First-principles data

At the harmonic transition-state theory on RPBE//rev-vdW-DF2 level, the reaction Ru(acac)2(CO)2* → Ru(acac)2(CO)* + CO* on Ru(10-15) precovered with 5.9 Si per nm² (1.69 nm² cell, acac: acetylacetonate) (remark: may be too fast, as any rise to the separated fragments isn't counted) shows a common logarithm of the reaction probability per molecule striking the surface from the gas at 300 °C of -15.4.
According to harmonic transition-state theory on r2SCAN+rVV10//rev-vdW-DF2, bond scission in Ta(CH₃)₃Cl₂* to give Ta(CH₃)₂Cl₂* and CH₃* on Si-terminated TaSi₂(101̄2) with a pre-existing Ta adlayer of 17.7 atoms per nm² (slab cell with a surface area of 1.53 nm²) (remark: the same calculation in rev-vdW-DF2 missed its lab check on clean surfaces' barriers; the layer has a lower arrangement that the search missed; the surface itself rearranges; the saddle is mainly another motion than the bond's breaking; may be too fast, as any rise to the separated fragments isn't counted) has a common logarithm of the reaction probability per molecule striking the surface from the gas at 300 °C of 0.0.
At the harmonic transition-state theory on RPBE//rev-vdW-DF2 level, SiCl₄* dissociation to SiCl₃* and Cl* on the Ni/Si-terminated NiSi(111) surface at a preadsorbed Ni coverage of 7.8 nm⁻² (slab cell with a surface area of 1.16 nm²) (remark: DFT didn't follow the whole path; may be too fast, as any rise to the separated fragments isn't counted) shows a common logarithm of the reaction probability per molecule striking the surface from the gas at 300 °C of -6.9.
According to harmonic transition-state theory on rev-vdW-DF2, the reaction NbCl5* → NbCl4* + Cl* on Si-terminated NbSi2(10-12) precovered with 13.7 Si per nm² (1.53 nm² cell) (remark: this method missed its lab check on clean surfaces' barriers; the layer has a lower arrangement that the search missed; the surface itself rearranges; may be too fast, as any rise to the separated fragments isn't counted) has a common logarithm of the reaction probability per molecule striking the surface from the gas at 300 °C of 0.0.
According to harmonic transition-state theory on r2SCAN+rVV10//rev-vdW-DF2, the reaction SiH3N(CH3)2* → N(CH3)2* + SiH3* on Si-terminated Mo3Si(110) precovered with 3.7 N(CH3)2 per nm² (slab cell with a surface area of 1.35 nm²) (remark: the same calculation in rev-vdW-DF2 missed its lab check on clean surfaces' barriers; the layer rearranges into a higher form than its reference, and a lower one may exist; the search may have missed a lower arrangement of the layer; any barrier to entering the layer is left out; may be too fast, as any rise to the separated fragments isn't counted) has a log10 γ (reaction probability per gas-phase collision with the surface, no blocking by the layer, 300 °C) of -5.0.
At the harmonic transition-state theory on optB88-vdW//rev-vdW-DF2 level, the reaction MoCl5* → MoCl4* + Cl* on Mo(110) precovered with 5.3 CO per nm² (1.12 nm² cell) (remark: the same calculation in rev-vdW-DF2 missed its lab check on clean surfaces' barriers; any barrier to entering the layer is left out; may be too fast, as any rise to the separated fragments isn't counted) shows a log10 γ (reaction probability per gas-phase collision with the surface, no blocking by the layer, 300 °C) of 0.0.
According to harmonic transition-state theory on r2SCAN+rVV10//rev-vdW-DF2, the reaction Si3H8* → SiH3SiH2SiH2* + H* on Si-terminated C54-TiSi2(111) precovered with 8.8 Br per nm² (1.36 nm² cell) (remark: the same calculation in rev-vdW-DF2 missed its lab check on clean surfaces' barriers; the layer has a lower arrangement that the search missed; the surface itself rearranges; counts from the reactant's rearranged layer; the top may be too high, as its layer is in a higher form than the reactant's; the search may have missed a lower arrangement of the layer; may include a further rebuilding of the surface; the layer is metastable) has a log10 γ (reaction probability per gas-phase collision with the surface, no blocking by the layer, 300 °C) of -22.3.
According to harmonic transition-state theory on optB88-vdW//rev-vdW-DF2, the reaction SiHCl3* → SiCl3* + H* on Si-terminated tetragonal MoSi2(112) precovered with 16.9 F per nm² (1.24 nm² cell) (remark: the same calculation in rev-vdW-DF2 missed its lab check on clean surfaces' barriers; the layer has a lower arrangement that the search missed; the surface itself rearranges; the layer rearranges into a higher form than its reference, and a lower one may exist; may include a further rebuilding of the surface; further bonds break past the saddle) has a log10 γ (reaction probability per gas-phase collision with the surface, no blocking by the layer, 300 °C) of -28.6.
At the harmonic transition-state theory on r2SCAN+rVV10//rev-vdW-DF2 level, CH₃CCH(ad) → CH₃CC(ad) + H(ad) on Al/Ni-terminated NiAl(110) precovered with Al(CH₃) at 5.3 × 10¹⁴ cm⁻² (slab cell with a surface area of 0.94 nm²) (remark: the same calculation in rev-vdW-DF2 missed its lab check on clean surfaces' barriers; the layer rearranges into a higher form than its reference, and a lower one may exist; any barrier to entering the layer is left out) shows a log10 γ (reaction probability per gas-phase collision with the surface, no blocking by the layer, 300 °C) of -0.1.
According to harmonic transition-state theory on optB88-vdW//rev-vdW-DF2, the elementary step *H₂O₂ → 2 *OH on Ir(111) in the presence of 7.8 preadsorbed CO species per nm² (slab cell with a surface area of 1.03 nm²) (remark: the same calculation in rev-vdW-DF2 missed its lab check on clean surfaces' barriers; the layer rearranges into a higher form than its reference, and a lower one may exist; any barrier to entering the layer is left out) has a log10 γ (reaction probability per gas-phase collision with the surface, no blocking by the layer, 300 °C) of -0.7.
At the harmonic transition-state theory on r2SCAN+rVV10//rev-vdW-DF2 level, the Rh(acac)(CO)₂* → Rh(CO)₂* + acac* step on Rh(111) with 6.4 CH₃ per 100 Å² preadsorbed (1.57 nm² cell, acac: acetylacetonate) (remark: the same calculation in rev-vdW-DF2 missed its lab check on clean surfaces' barriers; any barrier to entering the layer is left out; DFT didn't follow the whole path; the slab's lower magnetic state isn't used; may be too fast, as any rise to the separated fragments isn't counted) shows a log10 γ (reaction probability per gas-phase collision with the surface, no blocking by the layer, 300 °C) of -5.2.
According to harmonic transition-state theory on RPBE//rev-vdW-DF2, the reaction CoH(PF3)4* → CoH(PF3)3* + PF3* on Co/Si-terminated CoSi(100) precovered with 2.6 N(CH3)2 per nm² (1.56 nm² cell) (remark: only an estimate, as no saddle converged; may be too fast, as any rise to the separated fragments isn't counted) has a log10 γ (reaction probability per gas-phase collision with the surface, no blocking by the layer, 300 °C) of -33.0.
At the harmonic transition-state theory on RPBE//rev-vdW-DF2 level, the reaction Sc(Me-amd)Cp2* → Sc(CH3NC(CH3)NCH2)Cp2* + H* on Al/Sc-terminated Al3Sc(111) precovered with 10.3 Sc per nm² (2.03 nm² cell, Me-amd: N,N'-dimethylacetamidinate) (remark: may be too fast, as any rise to the separated fragments isn't counted; further bonds break past the saddle) shows a common logarithm of the reaction probability per molecule striking the surface from the gas at 300 °C of 0.0.
According to harmonic transition-state theory on r2SCAN+rVV10//rev-vdW-DF2, the reaction SiH2Cl2* → SiHCl2* + H* on Si-terminated tetragonal WSi2(112) precovered with 6.4 Br per nm² (1.24 nm² cell) (remark: the same calculation in rev-vdW-DF2 missed its lab check on clean surfaces' barriers; the layer has a lower arrangement that the search missed; the barrier may be too high, as the path starts above the reactants' lowest state; the surface itself rearranges; the layer rearranges into a higher form than its reference, and a lower one may exist) has a log10 γ (reaction probability per gas-phase collision with the surface, no blocking by the layer, 300 °C) of -16.1.
At the harmonic transition-state theory on rev-vdW-DF2 level, the reaction Co(CO)3(NO)* → Co(CO)3* + NO* on Si-terminated CoSi2(111) precovered with 5.4 Co per nm² (1.12 nm² cell) (remark: this method missed its lab check on clean surfaces' barriers; may be too fast, as any rise to the separated fragments isn't counted) shows a common logarithm of the reaction probability per molecule striking the surface from the gas at 300 °C of 0.0.
According to harmonic transition-state theory on rev-vdW-DF2, the reaction AlH(CH₃)₂* → AlH(CH₃)* + CH₃* on Al-terminated Al₃Ta(110) precovered with 8.6 CH₃O per nm² (slab cell with a surface area of 1.4 nm²) (remark: this method missed its lab check on clean surfaces' barriers; the layer has a lower arrangement that the search missed; the surface itself rearranges; the layer rearranges into a higher form than its reference, and a lower one may exist; only an estimate, as no saddle converged) has a log10 γ (reaction probability per gas-phase collision with the surface, no blocking by the layer, 300 °C) of -13.1.